- interstitial F at the (103)[010] symmetric tilt grain boundary in C11b MoSi2, one solute atom per 0.99 nm²: DFT-PBEsol (remark: not checked against measurements) interstitial segregation energy from bulk MoSi<sub>2</sub> at the lowest-energy segregation site (negative if exothermic) -1.62 eV
- interstitial C at the MoSi<sub>2</sub>(110)/TaN(0001) coincidence interface (tetragonal MoSi<sub>2</sub>, Ta-terminated WC-type TaN), Γ = 1/0.71 atoms/nm², 4:9 interface supercell, twisted by 0.1°, TaN lattice strained 2.8% and 2.5%: DFT-r2SCAN (remark: not checked against measurements; an idealized interface, with no sites tried inside the TaN) interstitial segregation energy from bulk MoSi<sub>2</sub> at the lowest-energy segregation site (negative if exothermic) -4.23 eV
- interstitial O at the metastable form of the coincidence interface of tetragonal MoSi2(110) with O-terminated α-quartz SiO2(0001), most stable interstitial site, one solute atom per 1.59 nm², matched at 9:7 surface cells, rotated by 19°, SiO<sub>2</sub> strained by 4.4% and 4%: DFT-r2SCAN (remark: not checked against measurements; an idealized interface, with no sites tried inside the SiO2; the partner has distorted; the clean interface may be only metastable; the host has moments that may be an artifact) segregation energy, E<sub>seg</sub>, with the solute at an interstitial site in bulk MoSi<sub>2</sub> as reference (negative for attraction) -5.34 eV